Compound & Symmetry & Theory & Absorption of a small sphere in water (400 to 700 nm) [μm²/μm³] & Absorption of a small sphere in water (700 to 1350 nm) [μm²/μm³] \\
\hline
Zr$_2$Co$_3$Si$_4$ & Cmce & DFT (r2SCAN) & 13 & 5.4 \\
MgZr9In2 & P4/mmm & DFT (r2SCAN) & 15 & 4.3 \\
ZrNi$_5$Sb & P4/mmm & DFT (r2SCAN) & 13 & 2.9 \\
Sr$_2$Cu$_3$Zn$_2$ & C2/m & DFT (r2SCAN) & 29 & 5.2 \\